DFT results

crystal & symmetry & system & functional & remark & result \\
\hline
TiMnFe2Ir2Al2 & No. 42 & - & DFT-PBEsol & - & volume 12.7 A^3/atom \\
VFeIrNi & Pmmm & +0.5% biaxial strain in the (001) plane & DFT-PBEsol & doubtful & volume 12.0 A^3/atom \\
Bi3O4Cl & P4/mmm & - & DFT-HSE06 & - & formation enthalpy -1.21 eV/atom \\
intermetallic MoCuAl2 & No. 123 & biaxial ε∥ = +1.2%, (100) plane & DFT-r2SCAN & - & density of electronic states g(E) within roughly 0.2 eV on either side of the Fermi level 0.648 states/eV per atom; average Fermi velocity 3.332 10⁵ m/s; strain-induced change in total energy 1.893 meV atom⁻¹; average in-plane normal stress (+ tensile, − compressive) 1.877 GPa \\
potassium sodium bromide (K2Na3Br5) & No. 12 & - & SevenNet-l3i5+D3(BJ) (machine-learned potential) & - & formation enthalpy -1.84 eV/atom \\
intermetallic CoAgCu3 & No. 160 & -3% biaxial (0001) strain at constant perpendicular cell length & DFT-PBEsol & - & total magnetic moment per atom 0.28 μB/atom \\
intermetallic WCo2Zn & No. 123 & - & WC & - & volume 12.1 A^3/atom \\
FeAlPb & I4mm & - & PBEsol+DMFT & - & max. long-lived d moment (PM state) 1.567 μB; largest instantaneous d-shell moment m_inst 2.167 μB; mass enhancement m*/m 3.579 \\
Ag2Sn3Pb & Pn-3m & - & SCAN+rVV10 & doubtful: it includes the strain energy of another functional's geometry & formation enthalpy 0.11 eV/atom \\
Ti5In & Cmmm & - & DFT-r2SCAN & - & density of electronic states g(E) within roughly 0.2 eV on either side of the Fermi level 1.272 states/eV per atom \\
SnGe3O8 & No. 12 & uniaxial strain ε = -1% along [100] & GW (G0W0@PBE) & - & calculated smallest valence-to-conduction band gap at the same k-point 3.216 eV \\
CaRhFeAsP & No. 44 & +1.5% shear deformation between [010] and [001] & DFT-r2SCAN & - & avg. NN distance rNN 2.450 Å; minimum first-shell distance around As 2.387 Å; longest As–X distance (X = first-shell neighbor) 2.997 Å \\
uranium antimonide (USb2) & No. 62 & - & PBEsol+SOC & - & total magnetic moment per atom 0.58 μB/atom \\
potassium indium iodide (KIn3I4) & No. 65 & - & DFT (LDA) & - & calculated VBM–CBM gap 0.82 eV \\
As2SO2 & No. 5 & - & r²SCAN+D3(BJ) & - & me* 0.76 m_0 \\
C4Se6 & No. 14 & - & CAM-B3LYP & - & calculated VBM–CBM gap 4.46 eV \\